With PBE, we obtain for rock-salt NaBr in Fm-3m a computed widest gap near the Fermi level of 4.056 eV and a computed gap between filled and empty levels of 4.056 eV. In the lab, it shows a band gap of 7.7 eV (single crystal).
Calculations on a two-dimensional (2D) nanosheet of MgMnZn2Cl8 with PBE0 yield a computed widest gap near the Fermi level of 5.614 eV, a computed gap between filled and empty levels of 5.614 eV and a largest spin moment on one atom of 4.498 μB.
Calculations on La5YO9 in Cm with PBEsol yield a computed widest gap near the Fermi level of 3.809 eV and a computed gap between filled and empty levels of 3.809 eV.
With r2SCAN+rVV10, we obtain for a neutral S-on-Te antisite (site 1 of 2) in Pb4SSeTe2 in Pmm2 (32-atom cell) a computed widest gap near the Fermi level of 0.644 eV and a computed gap between filled and empty levels of 0.644 eV.